formula	symmetry	system	theory	density of states within about 0.2 eV of the Fermi level [states/eV per atom]
La1 Mg1 Sn1 (100)	I4/mmm	d_slab = 9.1 Å	DFT (r2SCAN)	0.668
C2 Ni1 Sc1 (100)	P4/nmm	d_slab = 10.0 Å	hybrid DFT (HSE06)	0.324